Q: What does r²SCAN give for cubic Mo [#229] (under uniaxial strain perpendicular to (100), in-plane lattice parameters fixed) (remark: past the first instability in r2SCAN)?
A: The true tensile stress (at 12% tensile strain) is 39.2 GPa, the true tensile stress (at 15% tensile strain) is 43.5 GPa, the true tensile stress (at 18% tensile strain) is 45.7 GPa, the true tensile stress (at 21% tensile strain) is 47.0 GPa, the true tensile stress (at 24% tensile strain) is 47.7 GPa and the true tensile stress (at 27% tensile strain) is 47.7 GPa.

Q: What does r²SCAN give for hexagonal Si3N4 [#176] (β-Si3N4 prototype, stretched along [10-10] with all other strains free to relax)?
A: The true tensile stress (at 1% tensile strain) is 3.48 GPa, the true tensile stress (at 2.5% tensile strain) is 8.83 GPa, the true tensile stress (at 5% tensile strain) is 17.8 GPa, the true tensile stress (at 7.5% tensile strain) is 26.8 GPa, the true tensile stress (at 10% tensile strain) is 35.4 GPa and the true tensile stress (at 12.5% tensile strain) is 43.7 GPa.

Task: estimate the r²SCAN result for hexagonal TaN [#187] (structure type WC, uniaxial strain ⊥ (10-10), laterally clamped).
Answer: true tensile stress (at 1.2% tensile strain) 7.81 GPa, true tensile stress (at 3% tensile strain) 18.7 GPa, true tensile stress (at 6% tensile strain) 34.4 GPa, true tensile stress (at 9% tensile strain) 46.9 GPa, true tensile stress (at 12% tensile strain) 56.2 GPa and true tensile stress (at 15% tensile strain) 62.4 GPa

Q: What does PBEsol give for trigonal SiO2 [#152] (trigonal α-quartz lattice, stretched along [0001], other strains unconstrained)?
A: The true tensile stress (at 22.5% tensile strain) is 28.6 GPa, the true tensile stress (at 25% tensile strain) is 33.3 GPa, the true tensile stress (at 27.5% tensile strain) is 38.2 GPa, the true tensile stress (at 30% tensile strain) is 43.3 GPa, the true tensile stress (at 32.5% tensile strain) is 48.5 GPa and the true tensile stress (at 35% tensile strain) is 53.6 GPa.

Task: estimate the PBEsol result for GaAs [F-43m] (under a constant hydrostatic pressure of 4 GPa, in tension along [111], other stresses relaxed, stress and strain counted from the hydrostatic state).
Answer: true tensile stress (at 1% tensile strain) 1.45 GPa, true tensile stress (at 2.5% tensile strain) 3.55 GPa, true tensile stress (at 5% tensile strain) 6.92 GPa, true tensile stress (at 7.5% tensile strain) 9.99 GPa, true tensile stress (at 10% tensile strain) 12.7 GPa and true tensile stress (at 12.5% tensile strain) 14.9 GPa

Task: estimate the RPBE result for an ordered alloy with B substituting for 1 of 8 Si atoms in Si [#227] (cell formula Si7B, SG P-43m, charge 0, tensile axis [111], other σij = 0).
Answer: true tensile stress (at 15% tensile strain) 19.4 GPa, true tensile stress (at 17.5% tensile strain) 20.6 GPa, true tensile stress (at 18.8% tensile strain) 20.5 GPa and true tensile stress (at 19.4% tensile strain) 20.0 GPa

Task: estimate the RPBE result for an ordered alloy with Si substituting for 1 of 8 Ge atoms in Ge [#227] (cell formula Ge7Si, SG P-43m, charge 0, tensile axis [111], other σij = 0).
Answer: true tensile stress (at 1% tensile strain) 1.19 GPa, true tensile stress (at 2.5% tensile strain) 2.82 GPa, true tensile stress (at 5% tensile strain) 5.56 GPa, true tensile stress (at 7.5% tensile strain) 7.73 GPa, true tensile stress (at 10% tensile strain) 9.53 GPa and true tensile stress (at 12.5% tensile strain) 10.9 GPa

Task: estimate the PBEsol result for cubic Al [#225] (under [110] uniaxial tensile stress).
Answer: true tensile stress (at 1% tensile strain) 0.82 GPa, true tensile stress (at 2.5% tensile strain) 1.91 GPa, true tensile stress (at 5% tensile strain) 3.41 GPa, true tensile stress (at 7.5% tensile strain) 4.35 GPa, true tensile stress (at 10% tensile strain) 4.77 GPa and true tensile stress (at 12.5% tensile strain) 4.98 GPa

Task: estimate the r²SCAN result for monoclinic Ga2O3 [#12] (β-Ga2O3 structure, b < c < a, β = 104°, uniaxial tensile stress along [010]) (remark: past the first instability in r2SCAN).
Answer: true tensile stress (at 10% tensile strain) 20.1 GPa, true tensile stress (at 12.5% tensile strain) 22.8 GPa, true tensile stress (at 15% tensile strain) 24.5 GPa, true tensile stress (at 17.5% tensile strain) 24.7 GPa, true tensile stress (at 18.8% tensile strain) 24.4 GPa and true tensile stress (at 20% tensile strain) 22.8 GPa

Task: estimate the PBEsol result for hexagonal Ru [#194] (relaxed [0001] tensile loading at a fixed hydrostatic pressure of 8 GPa, with the pressurized crystal as the stress and strain reference) (remark: past the first instability in r2SCAN).
Answer: true tensile stress (at 25% tensile strain) 59.8 GPa and true tensile stress (at 27.5% tensile strain) 59.2 GPa

Task: estimate the r²SCAN result for cubic Al3Sc [#221] (L1_2 structure, uniaxial tension along [111], all other stress components relaxed).
Answer: true tensile stress (at 15% tensile strain) 15.8 GPa, true tensile stress (at 17.5% tensile strain) 16.2 GPa, true tensile stress (at 20% tensile strain) 16.2 GPa, true tensile stress (at 22.5% tensile strain) 16.1 GPa and true tensile stress (at 25% tensile strain) 15.9 GPa

Q: What does PBEsol give for cubic Ir [#225] (under [210] uniaxial tensile stress)?
A: The true tensile stress (at 1% tensile strain) is 5.54 GPa, the true tensile stress (at 2.5% tensile strain) is 13.1 GPa, the true tensile stress (at 5% tensile strain) is 23.4 GPa and the true tensile stress (at 7.5% tensile strain) is 30.7 GPa.

Q: What does r²SCAN give for cubic Rh [#225] (relaxed [111] tensile loading at a fixed hydrostatic pressure of 8 GPa, with the pressurized crystal as the stress and strain reference) (remark: run without spin, though a magnetic state lies lower at the highest stress)?
A: The true tensile stress (at 1% tensile strain) is 5.22 GPa, the true tensile stress (at 2.5% tensile strain) is 12.4 GPa, the true tensile stress (at 5% tensile strain) is 22.5 GPa and the true tensile stress (at 7.5% tensile strain) is 30.5 GPa.

Q: What does r²SCAN give for rhombohedral LiTaO3 [#161] (structure type LiNbO3, uniaxial strain ⊥ (11-20), laterally clamped)?
A: The true tensile stress (at 12% tensile strain) is 12.8 GPa, the true tensile stress (at 15% tensile strain) is 12.6 GPa and the true tensile stress (at 18% tensile strain) is 12.0 GPa.

Q: What does RPBE give for hexagonal AlN [#186] (hexagonal wurtzite, hydrostatic pressure held at 4 GPa, stretched along [0001], other stresses kept at their hydrostatic values, stress and strain zeroed after pressurization)?
A: The true tensile stress (at 1% tensile strain) is 3.20 GPa, the true tensile stress (at 2.5% tensile strain) is 8.20 GPa, the true tensile stress (at 5% tensile strain) is 16.6 GPa, the true tensile stress (at 7.5% tensile strain) is 24.6 GPa, the true tensile stress (at 10% tensile strain) is 31.7 GPa and the true tensile stress (at 12.5% tensile strain) is 37.1 GPa.

Q: What does r²SCAN give for CoSi2 [Fm-3m] (fluorite-type structure, under a constant hydrostatic pressure of 4 GPa, in tension along [100], other stresses relaxed, stress and strain counted from the hydrostatic state) (remark: run without spin, though a magnetic state lies lower at the highest stress)?
A: The true tensile stress (at 1% tensile strain) is 1.47 GPa, the true tensile stress (at 2.5% tensile strain) is 3.45 GPa, the true tensile stress (at 5% tensile strain) is 6.47 GPa, the true tensile stress (at 7.5% tensile strain) is 9.27 GPa, the true tensile stress (at 10% tensile strain) is 11.8 GPa and the true tensile stress (at 12.5% tensile strain) is 14.0 GPa.

Q: What does RPBE give for NiSi [Pnma] (MnP-type structure, axes b < a < c, in tension along [110], other stresses relaxed) (remark: not well converged with the k-mesh, so an early peak may not be real)?
A: The true tensile stress (at 8.1% tensile strain) is 13.0 GPa, the true tensile stress (at 8.8% tensile strain) is 13.5 GPa, the true tensile stress (at 10% tensile strain) is 14.5 GPa, the true tensile stress (at 11.2% tensile strain) is 15.7 GPa, the true tensile stress (at 12.5% tensile strain) is 16.5 GPa and the true tensile stress (at 15% tensile strain) is 17.3 GPa.

Q: What does r²SCAN give for cubic Ta [#229] (under [210] uniaxial tensile stress)?
A: The true tensile stress (at 15% tensile strain) is 16.3 GPa, the true tensile stress (at 17.5% tensile strain) is 17.4 GPa, the true tensile stress (at 18.8% tensile strain) is 17.1 GPa and the true tensile stress (at 20% tensile strain) is 15.3 GPa.

Q: What does r²SCAN give for cubic C [#227] (relaxed [111] tensile loading at a fixed hydrostatic pressure of −2 GPa, stress and strain measured from equilibrium at that pressure)?
A: The true tensile stress (at 13.8% tensile strain) is 84.2 GPa and the true tensile stress (at 15% tensile strain) is 68.2 GPa.

Q: What does RPBE give for cubic Cu [#225] (relaxed [100] tensile loading at a fixed hydrostatic pressure of 4 GPa, with the pressurized crystal as the stress and strain reference) (remark: past the first instability in r2SCAN)?
A: The true tensile stress (at 40% tensile strain) is 25.7 GPa, the true tensile stress (at 42.5% tensile strain) is 25.5 GPa and the true tensile stress (at 45% tensile strain) is 25.0 GPa.

Q: What does r²SCAN give for orthorhombic TiSi2 [#70] (C54 cell with b < a < c, [110] tension with full relaxation of lateral and shear stresses)?
A: The true tensile stress (at 1% tensile strain) is 2.88 GPa, the true tensile stress (at 2.5% tensile strain) is 6.85 GPa, the true tensile stress (at 5% tensile strain) is 12.5 GPa, the true tensile stress (at 7.5% tensile strain) is 16.9 GPa, the true tensile stress (at 10% tensile strain) is 20.1 GPa and the true tensile stress (at 12.5% tensile strain) is 22.2 GPa.

Task: estimate the PBEsol result for cubic InP [#216] (relaxed [100] tensile loading at a fixed hydrostatic pressure of 8 GPa, with the pressurized crystal as the stress and strain reference).
Answer: true tensile stress (at 1% tensile strain) 0.54 GPa, true tensile stress (at 2.5% tensile strain) 1.42 GPa, true tensile stress (at 5% tensile strain) 3.06 GPa, true tensile stress (at 7.5% tensile strain) 4.93 GPa, true tensile stress (at 10% tensile strain) 6.97 GPa and true tensile stress (at 12.5% tensile strain) 9.16 GPa

Q: What does RPBE give for cubic BAs [#216] (under [111] uniaxial tensile stress)?
A: The true tensile stress (at 1% tensile strain) is 3.00 GPa, the true tensile stress (at 2.5% tensile strain) is 7.20 GPa, the true tensile stress (at 5% tensile strain) is 13.3 GPa, the true tensile stress (at 7.5% tensile strain) is 18.3 GPa, the true tensile stress (at 10% tensile strain) is 22.0 GPa and the true tensile stress (at 12.5% tensile strain) is 24.3 GPa.

Task: estimate the RPBE result for cubic NiAl [#221] (relaxed [100] tensile loading at a fixed hydrostatic pressure of 8 GPa, with the pressurized crystal as the stress and strain reference).
Answer: true tensile stress (at 15% tensile strain) 8.85 GPa, true tensile stress (at 17.5% tensile strain) 10.1 GPa, true tensile stress (at 20% tensile strain) 11.2 GPa, true tensile stress (at 22.5% tensile strain) 12.4 GPa, true tensile stress (at 25% tensile strain) 14.3 GPa and true tensile stress (at 27.5% tensile strain) 16.6 GPa

Q: What does r²SCAN give for CeO2 [Fm-3m] (fluorite-type structure, in tension along [110], other stresses relaxed) (remark: past the first instability in r2SCAN)?
A: The true tensile stress (at 30% tensile strain) is 18.9 GPa, the true tensile stress (at 32.5% tensile strain) is 18.8 GPa and the true tensile stress (at 35% tensile strain) is 18.4 GPa.

Task: estimate the RPBE result for tetragonal MoSi2 [#139] (C11b-type structure, tensile axis [001], uniaxial stress state) (remark: past the first instability in r2SCAN).
Answer: true tensile stress (at 10% tensile strain) 27.9 GPa, true tensile stress (at 12.5% tensile strain) 30.9 GPa, true tensile stress (at 15% tensile strain) 32.6 GPa, true tensile stress (at 17.5% tensile strain) 33.4 GPa, true tensile stress (at 20% tensile strain) 33.1 GPa and true tensile stress (at 22.5% tensile strain) 32.3 GPa

Q: What does r²SCAN give for W [Im-3m] (in uniaxial strain normal to (110), lateral lattice held)?
A: The true tensile stress (at 18% tensile strain) is 51.2 GPa and the true tensile stress (at 21% tensile strain) is 53.8 GPa.

Task: estimate the RPBE result for rhombohedral GeTe [#160] (polar rhombohedral structure, in tension along [10-10], other stresses relaxed).
Answer: true tensile stress (at 1% tensile strain) 0.54 GPa, true tensile stress (at 1.75% tensile strain) 0.85 GPa, true tensile stress (at 2.1% tensile strain) 0.96 GPa and true tensile stress (at 2.5% tensile strain) 1.00 GPa

Q: What does RPBE give for GaN [P63mc] (wurtzite structure, under a constant hydrostatic tension of 2 GPa, in tension along [2-1-10], other stresses relaxed, stress and strain counted from the hydrostatic state)?
A: The true tensile stress (at 15% tensile strain) is 26.5 GPa, the true tensile stress (at 17.5% tensile strain) is 28.5 GPa, the true tensile stress (at 20% tensile strain) is 29.9 GPa, the true tensile stress (at 22.5% tensile strain) is 30.7 GPa, the true tensile stress (at 25% tensile strain) is 31.1 GPa and the true tensile stress (at 27.5% tensile strain) is 31.1 GPa.

Q: What does r²SCAN give for rhombohedral LiNbO3 [#161] (LiNbO3-type phase, stretched in the [2-1-13] direction under uniaxial stress conditions)?
A: The true tensile stress (at 1% tensile strain) is 1.78 GPa, the true tensile stress (at 2.5% tensile strain) is 4.26 GPa, the true tensile stress (at 5% tensile strain) is 7.70 GPa, the true tensile stress (at 7.5% tensile strain) is 9.70 GPa, the true tensile stress (at 8.8% tensile strain) is 10.1 GPa and the true tensile stress (at 10% tensile strain) is 9.82 GPa.

Task: estimate the RPBE result for cubic SiC [#216] (under [110] uniaxial tensile stress).
Answer: true tensile stress (at 30% tensile strain) 50.9 GPa, true tensile stress (at 32.5% tensile strain) 50.7 GPa, true tensile stress (at 35% tensile strain) 50.1 GPa and true tensile stress (at 37.5% tensile strain) 48.9 GPa

Q: What does r²SCAN give for cubic TiN [#225] (under [211] uniaxial tensile stress)?
A: The true tensile stress (at 15% tensile strain) is 41.6 GPa, the true tensile stress (at 17.5% tensile strain) is 41.0 GPa and the true tensile stress (at 20% tensile strain) is 38.9 GPa.